DFT results

Crystal	Space group	Method	Remark	Formation enthalpy [eV per atom]
tetragonal scheelite BiVO4	-	HSE06	-	-2.0
monoclinic La2GaN3	C2/c, no. 15	PET-OMat-S (machine-learned potential)	-	-1.1
BaCdCu4O6	C2/m	r2SCAN	-	-1.1
hexagonal Ge5Si	P-62m, no. 189	HSE06	-	0.0
orthorhombic TiSbTe	Immm, no. 71	HSE06	doubtful: it includes the strain energy of another functional's geometry	-0.6
tetragonal MgCeSn2	I-42m, no. 121	HSE06	doubtful: it includes the strain energy of another functional's geometry	-0.8
6H-BaRuO3	P63/mmc	r²SCAN+rVV10	-	-2.1
Nb4SeS11	Pm	PET-OMat-S (machine-learned potential)	doubtful: it includes the strain energy of another functional's geometry	-0.7